Simulation summary

PET-OMAD-S (machine-learned potential) predicts that SnTiN2 in Ima2 (remark: without LO-TO splitting) has a maximum zone-center phonon frequency (no LO-TO splitting) of 779 cm-1.
PBEsol gives Cu4SnP10 in R3m a volume of 18 Å³ per atom.